With r2SCAN+rVV10, we obtain for a slab model of the orthorhombic Pca21 HfO<sub>2</sub> (110) surface (free-standing, 8 cation layers) (polar axis along c, 5 H<sub>2</sub>O adsorbed on each surface per 36 Å² cell) (remark: not checked against measurements) a surface stress along the cell's 5.04 Å edge (positive if tensile) of -1.22 N/m, a surface stress perpendicular to the cell's 5.04 Å edge (positive if tensile) of -1.22 N/m and a magnitude of the shear surface stress along the cell's 5.04 Å edge of 0.02 N/m.
With r2SCAN+rVV10, we obtain for a slab model of the orthorhombic Pca21 Hf<sub>0.5</sub>Zr<sub>0.5</sub>O<sub>2</sub> (100) surface (free-standing, 6 cation layers) (spontaneous polarization along c, Hf/Zr/Hf/Zr plane sequence, top and bottom surfaces each with 1 NH<sub>3</sub> added per 26 Å²) (remark: not checked against measurements) a surface stress along the cell's 5.04 Å edge (positive if tensile) of -1.34 N/m, a surface stress perpendicular to the cell's 5.04 Å edge (positive if tensile) of -1.13 N/m and a magnitude of the shear surface stress along the cell's 5.04 Å edge of 1.74 N/m.